First-principles data

formula & space group & system & method & work function Φ [eV] \\
\hline
tetragonal SnCuAg2Te4 & I-42m & (100) face, 9.2 Å film & HSE & 5.11 \\
tetragonal GaMnNi2 & I4/mmm & (100) face, 7.5 Å film & LDA & 4.80 \\